DFT results

When tetragonal P2SnZr5 (I4/mcm) is calculated with r²SCAN, the Zr 4d partial density of states at the Fermi level per eV per Zr atom is 1.09, the Sn 5s partial density of states at the Fermi level per eV per Sn atom is 0.010, the Sn 5p partial density of states at the Fermi level per eV per Sn atom is 0.13 and the P 3p partial density of states at the Fermi level per eV per P atom is 0.13.

We ran HSE on T′-CuLa2O4 and found that its calculated bandgap is 2.2 eV.

When orthorhombic GeLaSi (Imma) is calculated with r²SCAN, the elastic shear modulus is 24.8 GPa, the Young's modulus is 67.1 GPa, the Poisson coefficient is 0.35, the crystallographic density D_x is 5.79 g/cc, the bulk modulus is 75.0 GPa and the elastic anisotropy index Aᵁ is 1.2.

When triclinic AuF6Si (P-1) is calculated with r²SCAN, the calculated band-gap deformation potential dE_g/d ln V is -0.07 eV, the calculated slope of the minimum direct gap vs. ln(V/V_0) is -0.12 eV and the d ln μ/d ln V of the magnetic moment μ is 0.00.